DFT results

When ordered Zr₀.₅Ti₁.₅CoGe (No. 6) is calculated with PET-OMat-S (machine-learned potential), the ΘD (elastic) is 421.5 K.

When MgNiSi (No. 62) is calculated with PBEsol, the ΘD (elastic) is 494.6 K.

When Zr4C3O (Cmmm) is calculated with r2SCAN, the ΘD (elastic) is 692.7 K.

When germanium carbide (No. 136) is calculated with N12, the ΘD (elastic) is 679.3 K.

We ran MEAM (force field) on Co₅Mn₃ (No. 25) and found that its ΘD (elastic) is 399.4 K.

We ran r2SCAN on Ca₄HfO₈Pt (No. 10) and found that its ΘD (elastic) is 479.4 K.

When ordered Mg₀.₅Zn₀.₂₅Hg₀.₂₅Se (No. 8) is calculated with r2SCAN, the ΘD (elastic) is 216.1 K.

When Al₄IrRh₂ (No. 65) is calculated with HSE06, the ΘD (elastic) is 436.2 K.

When Au₂CoIn₃Ni₄ (No. 6) is calculated with MACE-MPA-0 (machine-learned potential), the ΘD (elastic) is 203.1 K.

We ran PET-OMat-S (machine-learned potential) on MnRu5 (P2/m) and found that its ΘD (elastic) is 484.6 K.

When AlNi₄V (No. 12) is calculated with PBEsol (remark: doubtful: it relaxed to a cell whose proportions differ from the given one's by over 8%), the ΘD (elastic) is 494.1 K.

When Nb3CoRu2Si3 (Amm2) is calculated with MACE-MPA-0 (machine-learned potential), the ΘD (elastic) is 464.1 K.

We ran PBEsol on BrCsI₂Pb (No. 36) and found that its ΘD (elastic) is 107.4 K.

When ordered BaPdSe₀.₅S₁.₅ (No. 6) is calculated with r2SCAN, the ΘD (elastic) is 204.8 K.

When BiPS (Pnma) is calculated with MACE-MPA-0 (machine-learned potential) (remark: doubtful: it relaxed to a cell whose proportions differ from the given one's by over 8%), the ΘD (elastic) is 176.4 K.

When ordered Sn₀.₂₅Ge₀.₇₅Se₀.₇₅Te₀.₂₅ (No. 8) is calculated with PBEsol, the ΘD (elastic) is 234.7 K.

We ran r2SCAN on As₅Sc₆Se (No. 12) and found that its ΘD (elastic) is 433.3 K.

We ran PET-MAD-S 1.6 (machine-learned potential) on Ir₂Nb₄VZr (No. 115) and found that its ΘD (elastic) is 324.6 K.

When CuFrLi₂Na₂P₂ (No. 12) is calculated with PET-MAD-S 1.6 (machine-learned potential), the ΘD (elastic) is 195.9 K.

When Cl₄Cs₂I₂Te (No. 139) is calculated with PBEsol, the ΘD (elastic) is 112.1 K.

We ran r2SCAN on CoGaMnRh (No. 216) and found that its ΘD (elastic) is 438.7 K.

We ran r2SCAN on ordered Cs₀.₅Rb₁.₅PdSe₂ (No. 8) and found that its ΘD (elastic) is 172.6 K.

We ran PBEsol on Co₂La₃Ni₄ (No. 12) and found that its ΘD (elastic) is 257.8 K.

When Au₅Sb₂Sn₂ (No. 12) is calculated with r2SCAN, the ΘD (elastic) is 122.2 K.